compound	system	functional	remark	result
β-phase Si3N4(0001) with surface group densities of 6.0 nm⁻² (NH2) and 6.0 nm⁻² (NH)	reaction N-SiH2(NHtBu)* + NH2 → N-SiH2(NH2)* + NHtBu (ligand's substitution by a radical; following N-H* + SiH2(NHtBu)2 → N-SiH2(NHtBu)* + tBuNH2; the grafted Si is bonded to one NH of the surface), periodic surface cell, 1.50 nm²	transition-state theory on HSE06-D3(BJ)//r²SCAN+rVV10	not checked against measurements; a barrierless path may exist	log10 of the rate of crossing the barrier in s⁻¹ (from the gas at 1 Torr, per free site, 100 °C) 2.9; log10 of the rate of crossing the barrier in s⁻¹ (from the gas at 1 Torr, per free site, 200 °C) 2.8; log10 of the rate of crossing the barrier in s⁻¹ (from the gas at 1 Torr, per free site, 300 °C) 2.7; log10 of the rate of crossing the barrier in s⁻¹ (from the gas at 1 Torr, per free site, 400 °C) 2.6; log10 of the rate constant of crossing the barrier in s⁻¹ (from the start of the path, 100 °C) 10.9; log10 of the rate constant of crossing the barrier in s⁻¹ (from the start of the path, 200 °C) 11.2
H-Ge(100) surface (2×1, 1 H on each dimer atom)	etch step (*Ge)2(*GeH)Ge• + CHF3(g) → (*Ge)2(*GeH)GeF + CHF2(g) (the dangling bond taking F from CHF3), supercell cross-section 1.28 nm²	transition-state theory on HSE06-D3(BJ)//r²SCAN+rVV10	this method missed its lab check on barriers; semilocal DFT tends to lower or remove radicals' barriers	log10 of the rate of crossing the barrier in s⁻¹ (from the gas at 1 Torr, per free site, 25 °C) -22.0; log10 of the rate of crossing the barrier in s⁻¹ (from the gas at 1 Torr, per free site, 250 °C) -11.0; log10 of the rate of crossing the barrier in s⁻¹ (from the gas at 1 Torr, per free site, 600 °C) -5.0; log10 of the rate constant of crossing the barrier in s⁻¹ (from the adsorbed state, 25 °C) -14.1; log10 of the rate constant of crossing the barrier in s⁻¹ (from the adsorbed state, 250 °C) -2.4
α-cristobalite SiO2(101) with 4.9 NH2 per nm²	etch step (*O)3Si(NH2) + HF(g) → (*O)3SiF + NH3(g) (HF replacing NH2), 1.63 nm² cell	transition-state theory on HSE06-D3(BJ)//r²SCAN+rVV10 with a CCSD(T) cluster correction	r2SCAN+rVV10 missed its lab check on barriers; the surface is metastable, as it has a lower form	log10 of the rate of crossing the barrier in s⁻¹ (from the gas at 1 Torr, per free site, 25 °C) -6.6; log10 of the rate of crossing the barrier in s⁻¹ (from the gas at 1 Torr, per free site, 250 °C) -2.8; log10 of the rate of crossing the barrier in s⁻¹ (from the gas at 1 Torr, per free site, 600 °C) -0.8; log10 of the rate constant of crossing the barrier in s⁻¹ (from the adsorbed state, 25 °C) -5.4; log10 of the rate constant of crossing the barrier in s⁻¹ (from the adsorbed state, 250 °C) 2.2; log10 of the rate constant of crossing the barrier in s⁻¹ (from the adsorbed state, 600 °C) 6.2
adsorbate-free rutile GeO2(110)	etch step Cl2(g) → Cl (on 1 Ge) + Cl (on 1 O) (Cl2 breaking its Cl-Cl bond), supercell cross-section 1.07 nm²	transition-state theory on HSE06-D3(BJ)//r²SCAN+rVV10	not checked against measurements; sensitive to the slab's thickness	log10 of the rate of crossing the barrier in s⁻¹ (from the gas at 1 Torr, per free site, 25 °C) -7.9; log10 of the rate of crossing the barrier in s⁻¹ (from the gas at 1 Torr, per free site, 250 °C) -3.9; log10 of the rate of crossing the barrier in s⁻¹ (from the gas at 1 Torr, per free site, 600 °C) -1.6; log10 of the rate constant of crossing the barrier in s⁻¹ (from the adsorbed state, 25 °C) -6.0; log10 of the rate constant of crossing the barrier in s⁻¹ (from the adsorbed state, 250 °C) 1.5; log10 of the rate constant of crossing the barrier in s⁻¹ (from the adsorbed state, 600 °C) 5.5